| formula | symmetry | case | functional | remark | result |
|---|---|---|---|---|---|
| ordered In0.75Ga0.25Se0.75S0.25 | R3m | strained +3% in shear between [1-100] and [0001] | rev-vdW-DF2 | - | energy relative to the unstrained cell 0.642 meV/atom; shear stress 0.236 GPa |
| Ru4Al3Sn | Pmmm | - | PET-OMat-S (machine-learned potential) | without LO-TO splitting | highest zone-center phonon 335 cm-1 |
| YMn2SnSi | Cmcm | - | SevenNet-l3i5 (machine-learned potential) | - | shear modulus (Hill average) 41.50 GPa; Young's modulus (Hill average) 108.9 GPa; highest zone-centre vibration of the computed cell 348.5 cm⁻¹; energy of mixing from YMn2Si2 and YMn2Sn2 in the I4/mmm structure 15.64 meV/atom; Poisson's ratio (Hill average) 0.312; longitudinal speed of sound in a polycrystal 4.863 km/s |
| In4NP2As | Pm | - | r2SCAN | without LO-TO splitting | highest zone-center phonon 490 cm-1 |
| CaZrF6 | R-3 | - | r2SCAN | - | static dielectric constant 5.4 |
| Sc2HfIr2 | P-3m1 | +0.75% uniaxial strain along [11-20] | HSE06 | - | density of states within about 0.2 eV of the Fermi level 0.500 states/eV per atom; energy relative to the unstrained cell 0.511 meV/atom; uniaxial stress, positive in tension 0.956 GPa |
| MgZn2S2Se | P3m1 | with the lattice vectors of CdZn2S2Se | evGW0@r²SCAN | - | theoretical smallest direct gap 3.150 eV |
| ordered LaZnAl2Si0.5Ge0.5 | Amm2 | - | vdW-DF2 | - | density of states within about 0.4 eV of the Fermi level 0.504 states/eV per atom |
| iridium pernitride (IrN2) | P21/c | +1.2% (010) biaxial strain | PBEsol | - | volume 9.2 Å³/atom |
| Nb2AuC | P63/mmc | - | TM | - | volume 14.7 Å³/atom |
| Cu2SiS3 | Imm2 | - | HISS+SOC | - | volume 17.7 Å³/atom |
| Fe2AlGe | P4/mmm | - | PBEsol | - | lowest optical phonon at the zone centre (negative if imaginary) 150.3 cm⁻¹ |